DFT results

Q: What does HSE06 on r²SCAN geometries give for InGaZnO4 (R3m) with Si on 11.1% of the In sites (1.4×10²¹ cm⁻³) (crystal with Ga and Zn in separate layers, periodic array of neutral dopants, at the undoped r2SCAN lattice, no spin-orbit coupling) (remark: not checked against measurements)?
A: The Fermi energy EF above the conduction-band minimum (CBM) is 1.358 eV.